{"compound": "NaLi2B3C3", "space_group": "Pnma", "method": "DFT (r2SCAN)", "bulk modulus [GPa]": 151}
{"compound": "Ba₄ZrTi₃(BO₃)₈", "space_group": "R-3c", "method": "r²SCAN+rVV10", "bulk modulus [GPa]": 107}